DFT results

At the RPBE//rev-vdW-DF2 level, the conversion of MoO2Cl2* and H* into MoO2Cl* and HCl* over the silicon-terminated (10-11) facet of hexagonal MoSi2 (remark: this method puts whole depositions too far uphill) shows a ΔE_rxn (species adsorbed separately) of 0.72 eV.